According to r2SCAN+U, VMnCsO4 [R-3m] has an E_compound − E_competing phases of 22 meV atom⁻¹.